formula, symmetry, functional, remark, result
Mn3Sb(PO4)4, Pm, r²SCAN+U, -, magnetic moment per atom 0.00 Bohr magnetons per atom
Sr2Pt5Cu5, Pmmm, r²SCAN, -, Re εr at 633 nm wavelength -4.1; ε2 at 633 nm 27
hexagonal Sr5Al5Sn, "P-6m2, hexagonal", r²SCAN, -, second-order elastic constant C11 72.9 GPa; second-order elastic constant C12 22.4 GPa; second-order elastic constant C13 20.7 GPa; second-order elastic constant C33 73.7 GPa; second-order elastic constant C44 22.4 GPa
orthorhombic Zr4Ru3Pd, "Pmmm, orthorhombic", r²SCAN, -, compression modulus 179 GPa
KNaLaBiO5, P4/nmm, r²SCAN, -, average Bader volume per K atom 21.4 Å3; average Bader volume per Na atom 8.4 Å3; average Bader volume per La atom 18.3 Å3; average Bader volume per Bi atom 15.2 Å3; average Bader volume per O atom 17.1 Å3
monoclinic Fr2AmF7, "C2/c, monoclinic", r²SCAN, -, energy above the hull (EAH) 13 meV per atom; calculated density 7.27 g/cm3; ΔEf with SOC -3.147 eV atom⁻¹
hexagonal Sc6AuBi2, "P-62m, hexagonal", r²SCAN, -, density of states at the Fermi energy including spin-orbit interaction 0.62 per eV per atom
orthorhombic MgNi12B5, "Immm, orthorhombic", r²SCAN, -, bare Drude plasma energy 2.39 eV; smallest principal Drude plasma energy ħω_p 2.11 eV; lowest plasmon frequency 18.47 eV; −ε1/ε2 at 633 nm 0.28; αs (opaque sample) 37 %; fraction of daylight transmitted by a 10-nm-thick film 23 %
cubic BaAu, "Pm-3m, cubic", r²SCAN, -, position of the reflectivity dip 420 nm; reflectivity at the dip 9 %
triclinic C8H9N3O2S2, "P-1, triclinic", r²SCAN+rVV10, -, number of 2p electrons per nitrogen atom in filled states 3.3; N 2p-band center vs. VBM (occupied states) -3.98 eV; number of 3p electrons per sulfur atom in filled states 2.6; S 3p-band center vs. VBM (occupied states) -3.70 eV
triclinic C16H18N2, "P-1, triclinic", r²SCAN+rVV10, -, number of 2p electrons per carbon atom in filled states 2.9; C 2p-band center vs. VBM (occupied states) -4.74 eV; number of 1s electrons per hydrogen atom in filled states 0.7; H 1s-band center vs. VBM (occupied states) -5.22 eV; number of 2p electrons per nitrogen atom in filled states 3.2; N 2p-band center vs. VBM (occupied states) -4.15 eV
tetragonal LaMg2AuIn, "I4mm, tetragonal", r²SCAN, -, volume per atom 24.9 Å³/atom
tetragonal HoBi2O4I, "P4/mmm, tetragonal", r²SCAN shifted to the HSE06 gap, 4f levels left out, "calculated absorption onset relative to the band gap 0.54 eV; E_onset (direct absorption, α = 10/μm) 3.58 eV; absorption coefficient at 589 nm from direct transitions 0.00 per μm; ideal solar cell efficiency η (thickness L = 0.5 μm, direct absorption) 6.2 %"
monoclinic Rb3InO3, "C2/m, monoclinic", r²SCAN, -, effective mass of electrons at an angle of 13° to [101] 0.39 m_0; b-axis electron effective mass 0.41 m_0; effective mass of electrons at an angle of 7° to [10−1] 0.49 m_0
CaLaPd2Cu2, P-3m1, r²SCAN, -, interband imaginary permittivity ε″ at 0.5 eV 31; interband imaginary permittivity ε″ at 0.75 eV 26; interband imaginary permittivity ε″ at 1 eV 26; interband imaginary permittivity ε″ at 1.25 eV 25; interband imaginary permittivity ε″ at 1.5 eV 15; interband imaginary permittivity ε″ at 2 eV 14
monoclinic lithium hexahydroxyplatinate (Li2Pt(OH)6), "P21/c, monoclinic", r²SCAN shifted to the HSE06 gap, -, long-wavelength refractive index 1.78; high-frequency dielectric constant ε∞ 3.15; optical constant n at 589 nm 1.81; long-wavelength birefringence 0.040; birefringence (λ = 589 nm) 0.045; Abbe value 37